DFT results

1. tetragonal Mg4MnPd5 (P4/mmm, tetragonal): HSE06 (remark: not the ground state) calculated band gap Eg 0.0 eV